Relaxed structures from a DFT study of a free-standing 0.63 nm diameter [111] nanowire of Nb3Al (Pm-3n); 16 atoms per repeat

They can include metastable forms, forms that only their symmetry keeps from distorting, and reference structures, such as a clean host or a free molecule. Many lattices were held, and may come from another functional.

A wire (4 Al and 12 Nb atoms), relaxed in PBEsol:
16
Lattice="9.0151 0 0 0 17.1 0 0 -8.55 14.809" pbc="T F F"
Nb 3.535 3.512 4.912
Al 5.956 4.987 5.368
Al 1.513 5.041 5.551
Nb 8.256 3.522 6.238
Nb 5.238 2.602 6.404
Nb 8.118 6.107 6.414
Nb 3.824 5.022 7.16
Nb 2.257 2.904 7.277
Nb 5.792 6.876 7.511
Nb 6.999 1.849 8.026
Nb 6.68 4.5 8.242
Nb 0.906 5.517 8.165
Al 4.562 2.909 9.011
Al 0.022 3.078 8.984
Nb 4.518 5.743 9.539
Nb 2.366 4.231 9.671

A wire (4 Al and 12 Nb atoms), relaxed in PBEsol:
16
Lattice="9.0151 0 0 0 17.1 0 0 -8.55 14.809" pbc="T F F"
Nb 3.525 3.556 4.954
Al 5.954 4.98 5.38
Al 1.501 5.042 5.572
Nb 8.254 3.516 6.246
Nb 8.127 6.158 6.335
Nb 5.259 2.589 6.431
Nb 3.835 5.059 7.171
Nb 2.263 2.892 7.326
Nb 5.885 6.87 7.555
Nb 6.993 1.793 8.007
Nb 0.751 5.54 8.135
Nb 6.682 4.465 8.201
Al 4.563 2.874 9.028
Al 0.001 3.072 8.985
Nb 2.391 4.29 9.571
Nb 4.633 5.703 9.577

A wire (4 Al and 12 Nb atoms, net moment 0.3 μB), relaxed in r2SCAN:
16
Lattice="9.0151 0 0 0 17.1 0 0 -8.55 14.809" pbc="T F F"
Nb 3.521 3.499 4.872
Al 5.958 4.993 5.371
Al 1.509 5.039 5.55
Nb 8.255 3.517 6.223
Nb 5.218 2.583 6.386
Nb 8.121 6.116 6.419
Nb 3.82 5.02 7.148
Nb 2.252 2.872 7.256
Nb 5.781 6.915 7.497
Nb 7.009 1.833 8.038
Nb 0.968 5.518 8.2
Nb 6.696 4.513 8.268
Al 4.566 2.927 9.006
Al 0.032 3.066 8.981
Nb 4.487 5.797 9.527
Nb 2.349 4.193 9.729
